Simulation summary

Q: What does r²SCAN give for Cu_Al substitutional defect at the coincidence-site interface of RuAl(110) and TiN(111) with Ti termination of TiN (Γ = 1/1.64 atoms/nm², 13:21 interface supercell, twisted by 11.3°, TiN lattice strained 1.7% and -1.2%) (remark: this method missed its lab check; an idealized interface, with no sites tried inside the TiN; the conductor would break within itself first)?
A: The Rice-Wang change in the work of separation per solute atom (negative if embrittling) (solute on the TiN fracture surface) is 1.48 eV and the change in the work of separation per area (solute on the TiN fracture surface) is 0.14 J/m².

Task: estimate the HSE result for La substituting for B in zinc-blende boron monophosphide.
Answer: distance from the La atom to its nearest neighbour, P (charge +1) 2.51 Å, displacement of the La atom from the lattice site (charge +1) 0.82 Å, distance from the La atom to its nearest neighbour, P (charge 0) 2.55 Å and displacement of the La atom from the lattice site (charge 0) 0.82 Å

Q: What does DFT-LDA give for polar orthorhombic (Pca21) ZrO2 with Be on 3.12% of the cation sites and compensating vacancies on 1.56% of the O sites ((001) film, -2% biaxial strain, Zr31BeO63 SQS cell, single domain, axis 1 = long axis, axis 3 ∥ P (fluorite reference)) (remark: not checked against measurements; functionals disagree widely)?
A: The piezoelectric constant e33 is -1.39 C/m².

Q: What does ωB97M-V/SMD//B3LYP-D4 with no outer waters give for Cd(C3H4N2)(H2O)5²⁺ (aq) (octahedral, singlet, ligand bound by 1 ring N, protonated at ring N; ligand, in any protonation state: imidazole)?
A: The HOMO energy is -9.363 eV, the LUMO energy (may be a diffuse state) is 0.311 eV, the continuum solvation energy is -816.9 kJ/mol and the dipole moment (about the center of mass) is 5.15 D.

Task: estimate the r2SCAN+rVV10 result for RuO4 adsorbed on H-terminated Si(100)-(2×1) with one H per dimer atom (adsorbed without dissociation, 0.85/nm²) (remark: the gap nearly closes, so it's sensitive to the cell and method; at best metastable, as a reacted form is lower in r2SCAN+rVV10; a bond of the surface opens; some Bader basins are ill defined).
Answer: net Bader charge on the adsorbate -1.71 e

Task: estimate the rev-vdW-DF2 result for the reaction CH3C(C)CHC(CH3)CH2O* → CH3C(C)CHC(CH3)CHO* + H* on Ru(0001).
Answer: C-H distance in the transition state (breaking bond) 1.54 Å, magnitude of the transition state's imaginary frequency (rigid slab) 826 cm-1, net Bader charge on the adsorbate in the transition state -1.09 e and zero-point correction to the forward barrier -0.17 eV

Task: estimate the rev-vdW-DF2 on r2SCAN+rVV10 geometries result for a single Mo atom on free-standing graphene with a mono-H-terminated divacancy (4 rim atoms, one H each) (remark: the same calculation in r2SCAN+rVV10 missed its lab check; a lower state that displaces an atom of the sheet isn't counted).
Answer: binding energy (at its deepest site, against the free atom, positive if bound) 2.42 eV and energy relative to an adatom on the pristine sheet (at its deepest site) -2.07 eV

Task: estimate the ωB97M-V without VV10//ωB97X-D3(BJ) result for gaseous TaCl5(PMe3) (name: pentachloro(trimethylphosphine)tantalum).
Answer: dipole moment 5.93 D

Task: estimate the ωB97M-V//ωB97X-D3(BJ) result for gaseous InH(NH2) (name: amidohydridoindium) (remark: not checked against measurements; a structure keeps a stray imaginary mode).
Answer: adiabatic ionization energy 6.60 eV, adiabatic electron affinity 1.52 eV and anion vertical detachment energy 1.81 eV

Task: estimate the vdW-DF2 result for C2H5 on unpassivated, bare Cu(111) (adsorbed without dissociation, 1.14/nm²) (remark: the same calculation in r2SCAN+rVV10 missed its lab check).
Answer: adsorption energy (negative if bound) -0.98 eV

Q: What does HSE give for Pt substituting for Si in 4H-carborundum (h configuration on the Si sublattice, M(q = +2) = 0 μ_B, M(q = +1) = 1 μ_B) (remark: such values missed their lab check)?
A: The relaxation energy (charge +2, from the geometry of charge +1) is 0.28 eV, the Huang Rhys factor (charge +2, from the geometry of charge +1) is 4.9, the effective phonon energy (charge +2, along the +2/+1 configuration coordinate) is 48 meV, the relaxation energy (charge +1, from the geometry of charge +2) is 0.30 eV, the Huang Rhys factor (charge +1, from the geometry of charge +2) is 4.9 and the effective phonon energy (charge +1, along the +2/+1 configuration coordinate) is 50 meV.

Q: What does HSE give for Ba substituting for Mg in magnesium monoxide (Fm-3m) (using elemental reference phases for the atomic chemical potentials) (remark: not checked against measurements)?
A: The formation energy with Fermi level in mid gap is 5.78 eV, the most stable charge with Fermi level in mid gap is 0.00 e, the formation energy with Fermi level at valence band top (charge +1) is 5.22 eV and the formation energy with Fermi level at valence band top (charge 0) is 5.78 eV.

Q: What does HISS give for Bi on Hf's site in monoclinic HfO2 (P21/c) (net spin 1 μB at charge 0 and 0 μB at charge -1) (remark: one charge is never the lowest (negative U); such values missed their lab check)?
A: The vertical emission energy if radiative (electron capture at charge 0) is 3.05 eV and the vertical photoionization energy (electron release from charge -1) is 5.14 eV.

Task: estimate the binary-encounter-Bethe (BEB) theory on Hartree-Fock orbitals with an ωB97M-V threshold result for gaseous WCl5(SMe2) (name: pentachloro(dimethyl sulfide)tungsten) (remark: not checked against measurements; its ionization threshold is unsure; Hartree-Fock's electronic state may differ from DFT's).
Answer: peak total electron-impact ionization cross section 27.8 Å² and electron energy at the peak of the ionization cross section 72 eV

Task: estimate the r²SCAN result for Ia-3 In2O3 with 9.5×10²⁰ Hf atoms/cm³ occupying 3.12% of the In positions (periodic array of neutral dopants, site beside 6 O, at the undoped r2SCAN lattice, site symmetry 2) (remark: not checked against measurements; another form is close in energy, and other methods may prefer it).
Answer: change from spin-orbit coupling in the Fermi level's depth in the band (undoped host with as many electrons in rigid bands) -0.001 eV

Task: estimate the CCSD(T)//ωB97X-D3(BJ) result for the gas-phase dissociative ionization e⁻ + MgClBr → MgCl⁺ + Br + 2 e⁻ (remark: not checked against measurements).
Answer: thermochemical threshold energy at 0 K 11.81 eV